Computed values

am-InGaZnO4, Ga atom (bonded to 4 O; 3.71 Å from the defect) at interstitial H (charge +1; as a hydroxyl; nearest metals In at 2.5 Å, In at 2.7 Å, In at 2.7 Å, Ga at 2.7 Å and Ga at 2.8 Å) by r2SCAN (remark: such values missed their lab check; a learned potential made the glass) → quadrupole coupling C_Q of ⁷¹Ga 17.0 MHz, field-gradient asymmetry η 0.55